* NaCo(SO4)F·2H2O in P21/m: HSE06 calculated energy gap 5.10 eV
* GaMnV₆ in Amm2: r2SCAN unsigned quadrupole coupling constant (QCC) of Ga 4.12 MHz, highest-frequency Ga NQR line 2.08 MHz